Calculated properties

tetragonal Rh$_{6}$In$_{2}$C (space group P4/mmm) by r²SCAN => Drude plasma frequency 4.01 eV, Fermi-surface rms average of v$_{F}$ 3.12 ×10⁵ m/s, product of electrical resistivity ρ and carrier mean free path λ 10.3 ×10⁻¹⁶ Ω m², lowest plasma frequency ω$_{p}$ 3.61 eV, highest plasma frequency ω$_{p}$ in any direction 4.20 eV, product of bulk resistivity and mean free path (ρ$_{0λ}$) along the optimal axis 9.55 ×10⁻¹⁶ Ω m²
monoclinic Ru$_{4}$Rh$_{3}$Pt$_{2}$ (space group C2/m) by r²SCAN => Drude plasma frequency 5.90 eV, Fermi-surface rms average of v$_{F}$ 4.49 ×10⁵ m/s, product of electrical resistivity ρ and carrier mean free path λ 6.93 ×10⁻¹⁶ Ω m², lowest plasma frequency ω$_{p}$ 5.82 eV, highest plasma frequency ω$_{p}$ in any direction 6.00 eV, product of bulk resistivity and mean free path (ρ$_{0λ}$) along the optimal axis 6.80 ×10⁻¹⁶ Ω m²
rhombohedral Sr$_{2}$Eu(AsO$_{4}$)$_{2}$ (space group R-3m) by r²SCAN => Drude plasma frequency 0.41 eV, Fermi-surface rms average of v$_{F}$ 1.54 ×10⁵ m/s, product of electrical resistivity ρ and carrier mean free path λ 894 ×10⁻¹⁶ Ω m², lowest plasma frequency ω$_{p}$ 0.40 eV, highest plasma frequency ω$_{p}$ in any direction 0.41 eV, product of bulk resistivity and mean free path (ρ$_{0λ}$) along the optimal axis 866 ×10⁻¹⁶ Ω m²
rhombohedral Sc$_{8}$CP$_{3}$Se$_{4}$ (space group R-3m) by r²SCAN => Drude plasma frequency 3.71 eV, Fermi-surface rms average of v$_{F}$ 5.37 ×10⁵ m/s, product of electrical resistivity ρ and carrier mean free path λ 19.8 ×10⁻¹⁶ Ω m², lowest plasma frequency ω$_{p}$ 3.02 eV, highest plasma frequency ω$_{p}$ in any direction 4.01 eV, product of bulk resistivity and mean free path (ρ$_{0λ}$) along the optimal axis 17.1 ×10⁻¹⁶ Ω m²
orthorhombic SrMgSi$_{2}$ (space group Pnma) by r²SCAN => Drude plasma frequency 2.17 eV, Fermi-surface rms average of v$_{F}$ 5.62 ×10⁵ m/s, product of electrical resistivity ρ and carrier mean free path λ 63.4 ×10⁻¹⁶ Ω m², lowest plasma frequency ω$_{p}$ 0.72 eV, highest plasma frequency ω$_{p}$ in any direction 3.54 eV, product of bulk resistivity and mean free path (ρ$_{0λ}$) along the optimal axis 24.9 ×10⁻¹⁶ Ω m²
tetragonal Mn$_{2}$Fe$_{4}$Al$_{2}$C (space group P4/mmm) by r²SCAN => Drude plasma frequency 4.06 eV, Fermi-surface rms average of v$_{F}$ 3.26 ×10⁵ m/s, product of electrical resistivity ρ and carrier mean free path λ 12.0 ×10⁻¹⁶ Ω m², lowest plasma frequency ω$_{p}$ 3.44 eV, highest plasma frequency ω$_{p}$ in any direction 4.33 eV, product of bulk resistivity and mean free path (ρ$_{0λ}$) along the optimal axis 11.1 ×10⁻¹⁶ Ω m²
tetragonal VIrPtZn (space group P4mm) by r²SCAN => Drude plasma frequency 4.22 eV, Fermi-surface rms average of v$_{F}$ 5.08 ×10⁵ m/s, product of electrical resistivity ρ and carrier mean free path λ 14.9 ×10⁻¹⁶ Ω m², lowest plasma frequency ω$_{p}$ 3.19 eV, highest plasma frequency ω$_{p}$ in any direction 4.65 eV, product of bulk resistivity and mean free path (ρ$_{0λ}$) along the optimal axis 12.3 ×10⁻¹⁶ Ω m²
cubic MgVCoRu (space group F-43m) by r²SCAN => Drude plasma frequency 1.93 eV, Fermi-surface rms average of v$_{F}$ 3.24 ×10⁵ m/s, product of electrical resistivity ρ and carrier mean free path λ 44.1 ×10⁻¹⁶ Ω m²
tetragonal Pt$_{5}$Zn$_{4}$In (space group P4/mmm) by r²SCAN => Drude plasma frequency 6.72 eV, Fermi-surface rms average of v$_{F}$ 10.9 ×10⁵ m/s, product of electrical resistivity ρ and carrier mean free path λ 12.8 ×10⁻¹⁶ Ω m², lowest plasma frequency ω$_{p}$ 6.04 eV, highest plasma frequency ω$_{p}$ in any direction 7.91 eV, product of bulk resistivity and mean free path (ρ$_{0λ}$) along the optimal axis 9.66 ×10⁻¹⁶ Ω m²
orthorhombic LaPtAg (space group Pmma) by r²SCAN => Drude plasma frequency 3.93 eV, Fermi-surface rms average of v$_{F}$ 4.88 ×10⁵ m/s, product of electrical resistivity ρ and carrier mean free path λ 16.7 ×10⁻¹⁶ Ω m², lowest plasma frequency ω$_{p}$ 3.24 eV, highest plasma frequency ω$_{p}$ in any direction 4.35 eV, product of bulk resistivity and mean free path (ρ$_{0λ}$) along the optimal axis 13.8 ×10⁻¹⁶ Ω m²
orthorhombic CrB$_{4}$ (space group Immm) by r²SCAN => Drude plasma frequency 2.46 eV, Fermi-surface rms average of v$_{F}$ 4.51 ×10⁵ m/s, product of electrical resistivity ρ and carrier mean free path λ 38.6 ×10⁻¹⁶ Ω m², lowest plasma frequency ω$_{p}$ 1.39 eV, highest plasma frequency ω$_{p}$ in any direction 3.11 eV, product of bulk resistivity and mean free path (ρ$_{0λ}$) along the optimal axis 26.5 ×10⁻¹⁶ Ω m²
SrMg2Au4 (space group I4/mmm) by r²SCAN => Drude plasma frequency 5.11 eV, Fermi-surface rms average of v$_{F}$ 9.29 ×10⁵ m/s, product of electrical resistivity ρ and carrier mean free path λ 18.8 ×10⁻¹⁶ Ω m², lowest plasma frequency ω$_{p}$ 4.81 eV, highest plasma frequency ω$_{p}$ in any direction 5.26 eV, product of bulk resistivity and mean free path (ρ$_{0λ}$) along the optimal axis 17.7 ×10⁻¹⁶ Ω m²